{"formula": "the reaction SiClOH* → OH* + SiCl* on Si-terminated hexagonal MoSi2(10-11)", "xc": "optB88-vdW//rev-vdW-DF2", "remark": "the same calculation in rev-vdW-DF2 missed its lab check", "E_TS − E_IS, with the adsorbed reactant as initial state [eV]": 0.23}
{"formula": "amorphous Al2O3 with 7.2 OH/nm²", "case": "reaction O-H* + Ru(EtCp)2 → O-Ru(EtCp)* + EtCpH (Ru(EtCp)2 = bis(ethylcyclopentadienyl)ruthenium), 1.11 nm² periodic slab, gas held at 10 Pa", "xc": "transition-state theory on optB88-vdW//r2SCAN+rVV10", "remark": "r2SCAN+rVV10 missed its lab check on sticking probabilities; one patch of a glass that a learned potential made; the slab has a lower form", "log10(k_rev/s⁻¹) at 250 °C": 8.7, "log10 of the reactive sticking coefficient at 250 °C": -12.2}